Computed values

compound & space group & case & functional & density of states within about 0.2 eV of the Fermi level [states/eV per atom] \\
\hline
Sn$_2$Cu$_2$Y & No. 129 & -2% biaxial strain in the (001) plane & rMS-RPBEl & 0.329 \\